Task: estimate the r2SCAN+rVV10 result for IrPt3Ag4As (Amm2).
Answer: net moment 0.00 μB/atom

Q: What does DFT (r2SCAN) give for NiP4Si3 (I-42m)?
A: The net moment is 0.00 μB/atom.